Calculated properties

zirconium molybdenum nitride ZrMoN₂ (Pnma) | r2SCAN meta-GGA | product of resistivity and electron mean free path along the least favourable axis: 26.5 ×10⁻¹⁶ Ω m²